r²SCAN+rVV10 run on freestanding (100)-oriented nonpolar Pbcn HfO2 thin film with a thickness of 6 cation layers, hkl for a 4.9 × 5.7 × 5.2 Å cell, ε_biax = -3%, bare (remark: not checked against measurements; the film left that phase as it relaxed, and what it became depends on the search) finished: (E_slab − N·E_bulk)/(2A), with E_bulk at the same strain as the slab = 1.864 J/m2, ΔE vs. unstrained bulk m-phase (P21/c) = 696.1 meV per cation, size of the vacuum-level shift from one face to the other = 0.00 eV